Simulation summary

crystal & space group & case & theory & calculated energy band gap [eV] \\
\hline
KScSe2 (11-20) surface & R3m & d_slab = 13.8 Å & HSE12s & 2.51 \\